Calculated properties

Task: estimate the B3LYP-D4/C-PCM result for the second transition state in the aqueous cleavage of the Si-Sb bond of SiH2(OH)-SbH2 (a cluster model of antimony-doped silicon) by HF (3 further explicit waters, etchant at 1 mol/L, associative path; at this point: Si-Sb breaks).
Answer: Si-Sb distance (bond to the leaving group) 3.742 Å and magnitude of the imaginary frequency 38 cm-1

Q: What does B3LYP-D4/C-PCM give for the second intermediate in the aqueous cleavage of the Si-Sb bond of SiH2(OH)-SbH2 (a cluster model of antimony-doped silicon) by HF2⁻ (3 further explicit waters, etchant at 1 mol/L, associative path; at this point: with the bond broken and a new group on the center)?
A: The Si-Sb distance (bond to the leaving group) is 4.137 Å, the Si-F distance (new bond) is 1.631 Å and the angle between the new bond and the bond to the leaving group is 155 degrees.